Within r2SCAN, Cs4BiAsO5 [No. 8] (using the Cs4BiSbO5 cell parameters) is found to have a median of the energy distribution of optical transitions of 8.153 eV.
Within r2SCAN, SrHfP2O8 [No. 147] is found to have a median of the energy distribution of optical transitions of 11.89 eV.
magnesium boron nitride [No. 123] (+2% (001) biaxial strain, out-of-plane dimension fixed) was studied in PBEsol, where its median of the energy distribution of optical transitions equals 5.882 eV, its ΔE vs. the undeformed cell equals 7.350 meV per atom and its mean biaxial stress (tension positive) equals 5.430 GPa.
gamma-germanium(IV) nitride was studied in AK13, where its median of the energy distribution of optical transitions equals 8.732 eV.
Within PBEsol, SnTiF6 [No. 225] is found to have a median of the energy distribution of optical transitions of 5.850 eV.
Within r2SCAN, lead hafnate [No. 161] is found to have a median of the energy distribution of optical transitions of 7.090 eV.
LuGaCl6 [No. 5] was studied in TM, where its median of the energy distribution of optical transitions equals 8.890 eV.
Within HLE16, HgInAsSe [No. 160] (+3.38% [1-100]/[11-20] shear strain) (remark: doubtful: so small a gap may close between the k-points) is found to have a median of the energy distribution of optical transitions of 2.843 eV.